Compound; Space group; Case; Method; Result
BaMg₃N₄Ti; Cm, monoclinic; n-type carriers; r2SCAN + spin-orbit coupling; "highest power factor over relaxation time (300 K) 19 ×10¹⁰ W/(m K² s); highest power factor over relaxation time (600 K) 38 ×10¹⁰ W/(m K² s); highest power factor over relaxation time (900 K) 51 ×10¹⁰ W/(m K² s)"
PScSe₄; C2/m, monoclinic; -; r2SCAN+rVV10; "mean on site force constant (Sc) 130 N/m; mean on site force constant (P) 271 N/m; mean on site force constant (Se) 124 N/m"
BiInPd₂Zr₂; I4̄2d, tetragonal; -; HSE06 + spin-orbit coupling; "undoped Seebeck coefficient (a, 300 K) -302 μV/K; undoped Seebeck coefficient (a, 600 K) -169 μV/K; undoped Seebeck coefficient (a, 900 K) -132 μV/K; undoped Seebeck coefficient (c, 300 K) -291 μV/K; undoped Seebeck coefficient (c, 600 K) -219 μV/K; undoped Seebeck coefficient (c, 900 K) -179 μV/K"
MgNb2S4; Pnnm; at 300 K; r²SCAN; "frequency below which heat is carried in 100 nm grains (50%) 118 cm-1; frequency below which heat is carried in 100 nm grains (90%) 176 cm-1"